Sr4ZnCdBi4 [Cm] (+3.6% (001) biaxial strain, out-of-plane dimension fixed) was studied in TASK, where its computed smallest direct gap equals 0.737 eV.